orthorhombic Al4ZrGeO10 (space group Amm2) was studied in HSE06 (remark: doubtful: it includes the strain energy of another functional's geometry), where its formation energy equals -2.94 eV/atom. tetragonal Co4AgIr (space group P4/mmm) was studied in GGA-PBEsol, where its formation energy equals 0.19 eV/atom. tetragonal TaCu2Al (space group P4/mmm) was studied in r²SCAN, where its formation energy equals -0.13 eV/atom. orthorhombic AgPS3 (space group Immm) was studied in r²SCAN, where its formation energy equals -0.10 eV/atom. hexagonal MgBi2N (space group P63/mmc) was studied in r²SCAN, where its formation energy equals 0.57 eV/atom. orthorhombic SnTe2 (space group Pnnm) was studied in PET-OMat-S (machine-learned potential), where its formation energy equals -0.13 eV/atom. Within GGA-PBEsol, Ga8P7Sb (space group I-42m) is found to have a formation energy of -0.34 eV/atom. Within GGA-PBEsol, orthorhombic Co4SnGe (space group Pmc21) is found to have a formation energy of -0.05 eV/atom. Within r²SCAN, W3Ti2Si2C7 (space group R3m) is found to have a formation energy of 0.08 eV/atom. Within HSE06, tetragonal Cs2SnBr4I2 (space group I4/mmm) is found to have a formation energy of -1.31 eV/atom. Within MS0, tetragonal Sc2RePt3Si4 (space group P-4m2) is found to have a formation energy of -0.81 eV/atom. hexagonal Mg3Y3RhCuZn (space group P-62m) was studied in GAM (remark: doubtful: it includes the strain energy of another functional's geometry), where its formation energy equals -0.24 eV/atom. Within SevenNet-0 (machine-learned potential), rhombohedral In5P2BiSb2 (space group R3m) is found to have a formation energy of -0.08 eV/atom. rhombohedral BSiSbN4 (space group R3) was studied in RPA@r²SCAN, where its formation energy equals -0.31 eV/atom. tetragonal Cr2Rh3 (space group I4/mmm) was studied in r²SCAN (remark: doubtful: it includes the strain energy of another functional's geometry), where its formation energy equals 0.04 eV/atom. Within BLYP, tetragonal Ti4PdCu (space group P4/mmm) is found to have a formation energy of -0.29 eV/atom. Within PET-OMat-S (machine-learned potential), monoclinic K4Sn4As2SbP (space group Cm) is found to have a formation energy of -0.37 eV/atom. orthorhombic TaNb5N6 (space group Amm2) was studied in BLYP (remark: doubtful: it includes the strain energy of another functional's geometry), where its formation energy equals -1.05 eV/atom. orthorhombic CoZnAl2 (space group Cmcm) was studied in GGA-PBEsol, where its formation energy equals -0.25 eV/atom. orthorhombic C2H6Cl5TaSe (space group Cmc21) was studied in LDA (remark: doubtful: it includes the strain energy of another functional's geometry), where its formation energy equals -0.74 eV/atom. MgTi2TaO6 (space group R3) was studied in r²SCAN, where its formation energy equals -3.01 eV/atom. Within r²SCAN, rhombohedral PtSc2SnO6 (space group R3) is found to have a formation energy of -2.26 eV/atom. tetragonal RuPb2 (space group P4/mmm) was studied in r²SCAN, where its formation energy equals 0.26 eV/atom. In3TeSeS2 (space group P-1) (P-1 order with 60% unlike pairs) was studied in r²SCAN, where its formation energy equals -0.58 eV/atom. Within MS-B86bl, hexagonal KAt (space group P63/mmc) is found to have a formation energy of -1.55 eV/atom. Within r²SCAN, cubic Mn3Ni (space group Pm-3n) is found to have a formation energy of 0.41 eV/atom. orthorhombic MgSc3O (space group Cmmm) was studied in BEEF-vdW, where its formation energy equals -1.23 eV/atom. Within LAK, Pt2CuAl4 (space group R-3m) (remark: doubtful: it includes the strain energy of another functional's geometry) is found to have a formation energy of -0.83 eV/atom. Within r²SCAN+D3(BJ), triclinic C6H8I4Hg2N2 (space group P-1) is found to have a formation energy of -0.23 eV/atom. rhombohedral Rb3SbF6 (space group R3) was studied in PBEsol+D3(BJ) (remark: doubtful: it includes the strain energy of another functional's geometry), where its formation energy equals -2.73 eV/atom. rhombohedral Hf2NbCo9 (space group R-3m) was studied in PET-OMat-S (machine-learned potential), where its formation energy equals -0.20 eV/atom. Within rev-vdW-DF2, monoclinic Ti3Se4Te2 (space group C2/m) is found to have a formation energy of -1.01 eV/atom.